Simulation summary

BaAlBO4 (Cm) | HSE06 hybrid DFT | computed minimum direct band gap 6.11 eV | computed Eg (with SOC) 6.07 eV | mass density 4.20 g/cc | E_hull (compound itself excluded from the hull) 24 meV atom⁻¹